formula; symmetry; case; theory; remark; result
amorphous Ga-Zn-O with Ga:Zn = 1:2; -; "Zn atom (neighbours O at 1.96, 2.06, 2.09 and 2.23 Å; nearest metal Zn at 2.72 Å; 5.21 Å from the defect) at an O vacancy holding one H (charge 0; as H on metal; the missing O was bonded to 2 Ga and 1 Zn; nearest metals Zn at 1.6 Å, Ga at 2.0 Å, Ga at 2.6 Å, Ga at 3.2 Å and Zn at 3.2 Å)"; HSE06 on r2SCAN geometries; "a learned potential made the glass; it may ionize in a larger cell; this form is never the stable one in HSE06"; "net s spin on the atom (in its PAW sphere) 0.036 electrons; net p spin on the atom (in its PAW sphere) 0.041 electrons; net d spin on the atom (in its PAW sphere) 0.018 electrons"
amorphous In-Ga oxide (In:Ga = 2:1); -; "O atom (bonded to 4 In; 3.76 Å from the defect) at an O vacancy (charge 0; the missing O was bonded to 2 In and 1 Ga; nearest metals In at 1.7 Å, In at 1.9 Å, Ga at 2.0 Å, In at 3.6 Å and In at 3.8 Å)"; r²SCAN; "not checked against measurements; a learned potential made the glass; with the core hole its sign may differ"; "initial-state O 1s binding-energy shift (relative to its element's mean in the defect-free film) 0.10 eV; initial-state O 1s binding-energy shift (relative to the same atom without the defect) -0.03 eV"
gas-phase ligand exchange SnCl2 + Si(CH3)3(N(CH3)2) → Sn(N(CH3)2)Cl + SiCl(CH3)3; -; -; ωB97M-V//ωB97X-D3(BJ); not checked against measurements; "reaction enthalpy at 298 K 17.5 kJ/mol; Gibbs energy of reaction at 100 °C and 1 bar 20.7 kJ/mol; Gibbs energy of reaction at 200 °C and 1 bar 21.2 kJ/mol; Gibbs energy of reaction at 300 °C and 1 bar 21.6 kJ/mol; Gibbs energy of reaction at 400 °C and 1 bar 21.9 kJ/mol"
Ir(111) (clean); -; "band of the bend of CH bonded to two C, Ir and Ru (the 2nd highest in wavenumber of 3 such; one mode per cell) at the reacting site after the step Ru(EtCp)2 → C14H17Ru* + H* (Ru(EtCp)2 dissociates at a C-H bond of an ethyl's CH3), 1.0 nm² cell"; r2SCAN+rVV10; "such values missed their lab check in r2SCAN+rVV10; the product may have lower forms"; harmonic wavenumber 965 cm-1
hydroxylated α-Al2O3(0001) surface with 15.3 bridging OH groups per nm²; -; "band of the Al-O stretch of OH bonded to two Al (mixed with the bend of OH bonded to two Al; one mode per cell) at the reacting site after the step O-H* + SiPh(OMe)3 → O-SiPh(OMe)2* + MeOH, 1.4 nm² cell"; GGA-PBEsol; "not checked against measurements; the product may have lower forms; less sure, as it couples to atoms that were held"; infrared intensity (per cell, field normal to the surface) 4.3 km/mol
cobalt on the Ni sublattice at the Σ3 (111)[1-10] symmetric tilt grain boundary in NiAl with the CsCl structure; -; 3.52 solute atoms per nm²; r²SCAN; the functionals differ on the solute's moment; magnetic moment of the Co solute 0.93 μB
Mo(110) (clean); -; "band of the skeletal bend at CH bonded to two C and three Mo (mixed with the symmetric Mo-C stretch of CH bonded to two C and three Mo; the 4th highest in wavenumber of 5 such; one mode per cell) at the reacting site after the step Pt(MeCp)Me3 → Pt(MeCp)Me2* + Me*, 1.1 nm² cell"; r2SCAN+rVV10; "such values missed their lab check in r2SCAN+rVV10; other bonds also changed, which the equation doesn't show; the product may have lower forms"; "harmonic wavenumber 365 cm-1; harmonic wavenumber with D in place of H 334 cm-1"
ZnGaInO4; P2/m, monoclinic; N-for-O substitution complexed with a W-for-In substitution (N_{O}–W_{In}), Ga and Zn ordered in rows, charge +1, spin 1/2, on the In site with 6 O at a mean 2.19 Å and the O site with 1 Ga and 3 In at a mean 2.15 Å, about Cs symmetry; DD-PBE0 on HSE06 geometries; sensitive to the k-mesh; "net spin on all the Ga atoms 0.00 electrons; net spin on all the In atoms 0.04 electrons; net spin on all the N atoms -0.04 electrons; net spin on all the O atoms 0.20 electrons; net spin on all the W atoms 0.79 electrons; net spin on all the Zn atoms 0.01 electrons"
pre-reactive complex for the protonolysis reaction SiH2I2 + (CH3)2NNH2 → SiHI2NHN(CH3)2 + H2 in the gas phase; -; singlet; ωB97X-D3(BJ); -; "Si-H distance (bond that the reaction breaks) 1.48 Å; Si-H Mayer bond order (bond that the reaction breaks) 0.90; H-N distance (bond that the reaction breaks) 1.02 Å; H-N Mayer bond order (bond that the reaction breaks) 0.98; Si-N distance (bond that the reaction forms) 2.32 Å; Si-N Mayer bond order (bond that the reaction forms) 0.36"
uncovered (-111) face of HfO2 in the monoclinic phase; -; one impact of a neutral 50 eV Kr atom, incident along the normal, aimed at a point 0.1 Å from the highest Hf atom, on a line that passes 1.69 Å from O at the top and 0.10 Å from Hf 0.9 Å below the top, slab at 0 K; r2SCAN molecular dynamics; one trajectory, not a mean; "greatest depth of the Kr (below the host's highest atom, negative above it) -0.47 Å; closest approach of the projectile to any Hf atom 1.51 Å; closest approach of the projectile to any O atom 2.04 Å; greatest recoil energy of any of the slab's O atoms 7.48 eV; greatest recoil energy of any of the slab's Hf atoms 33.70 eV"
amorphous Ga-Zn oxide (Ga:Zn = 1:1); -; "H atom (of a hydroxyl; nearest O at 0.974 and 2.02 Å; its O has Ga at 1.92 Å (which has 4 O), Ga at 1.95 Å (4 O)) at an O vacancy holding two H (charge +2; as one H on metal and a hydroxyl; the missing O was bonded to 2 Ga and 1 Zn; nearest metals Ga at 1.9 Å, Ga at 1.9 Å, Ga at 3.5 Å, Zn at 3.8 Å and Ga at 3.8 Å)"; LAK on r2SCAN geometries; "such values missed their lab check, which had only other elements; a learned potential made the glass; includes a lasting rearrangement of the glass"; "quadrupole coupling C_Q of ²H 0.265 MHz; field-gradient asymmetry η 0.10"
oxygen vacancy with an added fluorine atom near the interface of orthorhombic Hf0.5Zr0.5O2(100) deposited on amorphous Al2O3; -; 0.0 Å into the amorphous Al2O3 from interface 1; HSE; "one site in one model; shallow levels aren't counted"; "stable charge with the Fermi level at the VBM of orthorhombic Hf0.5Zr0.5O2 1 e; stable charge with the Fermi level at the CBM of orthorhombic Hf0.5Zr0.5O2 -1 e"